{"formula": "MgCl2 bulk", "sg": "R-3m", "case": "etch reaction MgCl2(s) + PF3(g) → MgCl2(PF3)(g)", "xc": "RPBE//r²SCAN+rVV10", "remark": "only r2SCAN+rVV10 has a lab check's verdict", "ΔE_rxn per atom removed (overall reaction) [eV]": 1.44}
{"formula": "amorphous HfOF2", "case": "reaction Hf* + 4 F* + CO(g) → Hf vacancy + HfF4(CO)(g) at a top Hf atom (originally bonded to 6 F), 1.39 nm² cell", "xc": "ωB97M-V//r²SCAN+rVV10", "remark": "not checked against measurements; one site of one small amorphous model", "ΔE_rxn per atom removed (overall reaction) [eV]": 2.75}
{"formula": "fluorinated (-111) surface of monoclinic HfO2 with 18.3 F atoms per nm²", "case": "reaction Hf* + 4 F* + 4 Ga(NMe2)3(g) → Hf vacancy + Hf(NMe2)4(g) + 4 GaF(NMe2)2(g) at a top Hf atom (originally bonded to 6 F; already out on the surface, 6.3 Å from its lattice site), in a rebuilt form of the surface, 1.31 nm² cell", "xc": "HSE06-D3(BJ)//r²SCAN+rVV10", "remark": "r2SCAN+rVV10 missed its lab check on which materials etch; the surface has many rebuilt forms, and lower ones may exist; the surface is metastable, as it has a lower form", "ΔE_rxn per atom removed (overall reaction) [eV]": 4.24}
{"formula": "bulk SnF4", "sg": "I4/mmm", "case": "etch reaction SnF4(s) + HBr(g) → SnF3Br(g) + HF(g)", "xc": "r²SCAN+rVV10", "ΔE_rxn per atom removed (overall reaction) [eV]": 1.52}
{"formula": "(111) CdF2 surface", "case": "reaction Cd* + 2 F* + 2 Ga(NMe2)3(g) → Cd vacancy + Cd(NMe2)2(g) + 2 GaF(NMe2)2(g) at a top Cd atom (originally bonded to 7 F), 1.50 nm² cell", "xc": "RPBE//r²SCAN+rVV10", "remark": "r2SCAN+rVV10 missed its lab check on which materials etch", "ΔE_rxn per atom removed (overall reaction) [eV]": 2.05}
{"formula": "HfF4 in the amorphous phase", "case": "reaction Hf* + 4 F* + 4 H2(g) → Hf vacancy + HfH4(g) + 4 HF(g) at a top Hf atom (originally bonded to 6 F), 1.39 nm² cell", "xc": "RPBE//r²SCAN+rVV10", "remark": "r2SCAN+rVV10 missed its lab check on which materials etch; one site of one small amorphous model", "ΔE_rxn per atom removed (overall reaction) [eV]": 9.65}
{"formula": "(11-20)-oriented α-AlF3", "case": "reaction Al* + 3 F* + 3 HI(g) → Al vacancy + AlI3(g) + 3 HF(g) at a top Al atom (originally bonded to 5 F), 1.39 nm² cell", "xc": "HSE06-D3(BJ)//r²SCAN+rVV10", "remark": "r2SCAN+rVV10 missed its lab check on which materials etch", "ΔE_rxn per atom removed (overall reaction) [eV]": 4.47}
{"formula": "fivefold site on the (100) surface of ScF3", "case": "reaction Sc* + 3 F* + 2 Hacnac(g) → Sc vacancy + ScF(acnac)2(g) + 2 HF(g) (acnac = 4-iminopent-2-en-2-olate) at a top Sc atom (originally bonded to 5 F), 1.62 nm² cell", "xc": "rev-vdW-DF2//r²SCAN+rVV10", "remark": "r2SCAN+rVV10 missed its lab check on which materials etch; includes a rearrangement of the surface; the vacancy's form may be peculiar to r2SCAN+rVV10", "ΔE_rxn per atom removed (overall reaction) [eV]": 4.56}
{"formula": "CoCl2 bulk", "sg": "R-3m", "case": "etch reaction CoCl2(s) + 2 Hdmae(g) → Co(dmae)2(g) + 2 HCl(g) (dmae = 2-dimethylaminoethoxide)", "xc": "r²SCAN+rVV10", "ΔE_rxn per atom removed (overall reaction) [eV]": 1.94}
{"formula": "(110) CuCl surface", "case": "reaction Cu* + Cl* + SMe2(g) → Cu vacancy + CuCl(SMe2)(g) at a top Cu atom (originally bonded to 3 Cl), 1.60 nm² cell", "xc": "HSE06-D3(BJ)//r²SCAN+rVV10", "remark": "not checked against measurements; the whole slab distorted, so it may not be the real surface", "ΔE_rxn per atom removed (overall reaction) [eV]": 1.12}
{"formula": "AgCl bulk", "sg": "Fm-3m", "case": "etch reaction AgCl(s) + DME(g) → AgCl(DME)(g) (DME = 1,2-dimethoxyethane)", "xc": "RPBE//r²SCAN+rVV10", "remark": "only r2SCAN+rVV10 has a lab check's verdict", "ΔE_rxn per atom removed (overall reaction) [eV]": 0.44}
{"formula": "β-ZrF4(100) decorated with a single ZrF4 unit", "case": "reaction Zr* + 4 F* + 3 H2O(g) → ZrF(OH)3(g) + 3 HF(g) at the added Zr atom (originally bonded to 6 F), 1.54 nm² cell", "xc": "HSE06-D3(BJ)//r²SCAN+rVV10", "remark": "r2SCAN+rVV10 missed its lab check on which materials etch", "ΔE_rxn per atom removed (overall reaction) [eV]": 3.22}
{"formula": "β-ZrF4 (-111) surface", "case": "reaction Zr* + 4 F* + 3 H2(g) → Zr vacancy + ZrH3F(g) + 3 HF(g) at a top Zr atom (originally bonded to 6 F), 1.80 nm² cell", "xc": "r²SCAN+rVV10", "remark": "this method missed its lab check on which materials etch", "ΔE_rxn per atom removed (overall reaction) [eV]": 9.85}
{"formula": "β-PbF2 (111) surface", "case": "reaction Pb* + 2 F* + 2 Zn(C2H5)2(g) → Pb vacancy + Pb(C2H5)2(g) + 2 ZnF(C2H5)(g) at a top Pb atom (originally bonded to 7 F), 1.35 nm² cell", "xc": "r²SCAN+rVV10", "remark": "this method missed its lab check on which materials etch; may include a rearrangement of the surface; the vacancy's form may be peculiar to r2SCAN+rVV10", "ΔE_rxn per atom removed (overall reaction) [eV]": 3.41}
{"formula": "CrF3(01-12) at its fivefold site", "case": "reaction Cr* + 3 F* + 3 SiCl4(g) → Cr vacancy + CrCl3(g) + 3 SiFCl3(g) at a top Cr atom (originally bonded to 5 F), 1.27 nm² cell", "xc": "HSE06-D3(BJ)//r²SCAN+rVV10", "remark": "r2SCAN+rVV10 missed its lab check on which materials etch; includes a rearrangement of the surface", "ΔE_rxn per atom removed (overall reaction) [eV]": 4.11}
{"formula": "(001) CuCl2 surface", "case": "reaction Cu* + 2 Cl* + 2 Htfac(g) → Cu vacancy + Cu(tfac)2(g) + 2 HCl(g) (tfac = trifluoroacetylacetonate) at a top Cu atom (originally bonded to 4 Cl), 1.67 nm² cell", "xc": "r²SCAN+rVV10", "remark": "this method missed its lab check on which materials etch; a lower magnetic state may exist", "ΔE_rxn per atom removed (overall reaction) [eV]": 3.02}